Calculations on cubic Zn$_{4}$B$_{6}$O$_{13}$ (I-43m, cubic) with r2SCAN+rVV10 yield a formation energy of -2.35 eV atom⁻¹.